DFT results

When C at the Σ5 (001) twist grain boundary in fcc Rh (1.38 solute atoms per nm²) is calculated with r2SCAN (remark: this method missed its lab check), the segregation energy from its most stable site in bulk Rh (negative if bound) (most stable site) is -0.58 eV.